{"formula": "tetragonal ScZr4TiGe4", "sg": "P4/m, #83", "xc": "GGA-PBEsol", "V/N [Å3/atom]": 18}
{"formula": "Bi2Te3-type In2Te3", "sg": "R-3m", "case": "at 2 GPa", "xc": "r2SCAN+D3(BJ)", "density of electronic states g(E) within roughly 0.2 eV on either side of the Fermi level [states/eV per atom]": 0.211}
{"formula": "AuSnSb", "sg": "P4222", "xc": "GGA-PBEsol", "density of electronic states g(E) within roughly 0.4 eV on either side of the Fermi level [states/eV per atom]": 0.387}
{"formula": "hexagonal Mo2AlN", "sg": "P6_3/mmc, #194", "case": "(11-20) in-plane biaxial strain of +2%, no out-of-plane cell relaxation", "xc": "GGA-PBEsol", "density of electronic states g(E) within roughly 0.2 eV on either side of the Fermi level [states/eV per atom]": 0.753, "strain energy per atom [meV per atom]": 14.96, "average in-plane normal stress (+ tensile, − compressive) [GPa]": 9.589}
{"formula": "tetragonal MnRh5Au2", "sg": "I4/mmm, #139", "xc": "HSE06", "remark": "not the ground state", "theoretical bandgap [eV]": 0.0}
{"formula": "trigonal Mg3Zn3S2Se4", "sg": "P3m1, #156", "case": "at 2 GPa", "xc": "HSE06", "cell length a [angstrom]": 4.009, "length of lattice vector c [angstrom]": 19.60, "density [g/cm^3]": 3.952, "average nearest-neighbour interatomic distance [angstrom]": 2.426, "distance from sulfur to the closest atom in its first coordination shell [angstrom]": 2.331, "first-shell S bond distance (max.) [angstrom]": 2.432}
{"formula": "monoclinic MnIr2", "sg": "C2/m, #12", "xc": "r²SCAN", "remark": "not the ground state; doubtful", "V/N [Å3/atom]": 13}
{"formula": "orthorhombic FeAg3F7", "sg": "Cmmm, #65", "xc": "r²SCAN", "cell length a [angstrom]": 7.425, "b-axis length [angstrom]": 10.64, "length of lattice vector c [angstrom]": 3.902, "density [g/cm^3]": 5.520, "average nearest-neighbour interatomic distance [angstrom]": 2.068}
{"formula": "ferrocene (C10H10Fe)", "sg": "P2_1/c, #14", "xc": "evGW0@r2SCAN", "theoretical Eg^dir [eV]": 5.258}
{"formula": "tetragonal Cd4Bi2O", "sg": "I4/mmm, #139", "xc": "SevenNet-0 (machine-learned potential)", "remark": "doubtful: it relaxed to a cell whose proportions differ from the given one's by over 8%", "lowest optical phonon frequency at Γ (imaginary shown as negative) [1/cm]": -61.32}
{"formula": "orthorhombic LiAg4", "sg": "Immm, #71", "xc": "r²SCAN", "formation enthalpy [eV/atom]": -0.1}
{"formula": "rhombohedral BiVH6", "sg": "R-3, #148", "xc": "GGA-PBEsol", "density of electronic states g(E) within roughly 0.2 eV on either side of the Fermi level [states/eV per atom]": 0.680, "spin polarization P close to the Fermi level [%]": 91.43, "largest local magnetic moment (spin contribution) [Bohr magnetons]": 1.694}
{"formula": "hexagonal UIr3B2", "sg": "P6/mmm, #191", "case": "+0.5% uniaxial deformation along [0001]", "xc": "GGA-PBEsol", "strain averaged over the two transverse directions [%]": -0.173}
{"formula": "trigonal ordered Hf1.5Zr3Ti1.5FeSe2", "sg": "P31m, #157", "case": "at 1.5 GPa", "xc": "r²SCAN", "cell length a [angstrom]": 7.394, "length of lattice vector c [angstrom]": 6.896, "density [g/cm^3]": 8.412, "average nearest-neighbour interatomic distance [angstrom]": 2.663, "distance from titanium to the closest atom in its first coordination shell [angstrom]": 2.784, "first-shell Ti bond distance (max.) [angstrom]": 3.474}
{"formula": "orthorhombic Pd3Au", "sg": "Cmmm, #65", "xc": "EAM (force field)", "Voigt–Reuss–Hill shear modulus [GPa]": 41.12, "E_Hill [GPa]": 114.7, "νH": 0.395, "polycrystalline longitudinal elastic wave velocity vl [km/s]": 4.111, "S-wave velocity of the polycrystalline material [km/s]": 1.712, "θD^el [K]": 232.4}
{"formula": "tetragonal Pd2AuIn", "sg": "P4/mmm, #123", "xc": "rSCAN", "density of electronic states g(E) within roughly 0.2 eV on either side of the Fermi level [states/eV per atom]": 0.178, "mean Fermi speed [10⁵ m/s]": 6.267}
{"formula": "orthorhombic SnPbTi2O6", "sg": "Amm2, #38", "xc": "HSE06", "theoretical Eg^dir [eV]": 2.634}
{"formula": "orthorhombic HfO3", "sg": "Cmcm, #63", "case": "-0.5% equibiaxial strain in (010)", "xc": "rev-vdW-DF2", "remark": "doubtful", "mh* (harmonic average over directions) [m₀]": 3.371}
{"formula": "phenacite-type Ge3N4", "xc": "HSE06", "electron effective mass [m₀]": 0.27}
{"formula": "monoclinic VTe2", "case": "(010) in-plane biaxial strain of +2%, no out-of-plane cell relaxation", "xc": "BEEF-vdW", "density of electronic states g(E) within roughly 0.2 eV on either side of the Fermi level [states/eV per atom]": 0.670, "strain energy per atom [meV per atom]": 4.460, "average in-plane normal stress (+ tensile, − compressive) [GPa]": 1.355}
{"formula": "cubic Ni4AgSe8", "sg": "F-43m, #216", "case": "+1.6% uniaxial deformation along [111]", "xc": "GGA-PBEsol", "V/N [Å3/atom]": 20}
{"formula": "tetragonal Cu2GaTiS4", "sg": "I-4, #82", "xc": "r²SCAN", "remark": "doubtful: the gap is so narrow that the bands may be crossed or inverted", "theoretical bandgap [eV]": 0.0}
{"formula": "orthorhombic RbHg2ScTe4", "sg": "I222, #23", "case": "shear strain of +2.25% between the [010] and [100] directions", "xc": "r²SCAN", "mh* (harmonic average over directions) [m₀]": 1.506, "strain energy per atom [meV per atom]": 0.696, "σ_shear [GPa]": 0.248}
{"formula": "tetragonal NaIn3As2Se2", "sg": "P-4m2, #115", "case": "constrained to the CuIn3As2Se2 lattice", "xc": "GGA-PBEsol", "average nearest-neighbour interatomic distance [angstrom]": 2.562, "average Na-site bond length (4 nearest neighbors) [angstrom]": 2.627}